DFT results

Calculations on a surface O atom (bonded to Si, and to C of the adsorbate; 1.9 Å below the adsorbate-free surface's top heavy atom) beside reacted hexafluorobutadiene (inserted into a surface Si-O bond) on dried amorphous SiO2, with strained, exposed Si and 1.4 free OH per nm² (coverage 0.69 per nm²) with r2SCAN on r2SCAN+rVV10 geometries (remark: one small patch, and a learned potential made the glass; the surface is metastable, as it has a lower form; other products may be lower) yield a Bader charge of O (ground state) of -1.42 e and a Bader charge of O (with the core hole, counting its charge) of -0.80 e.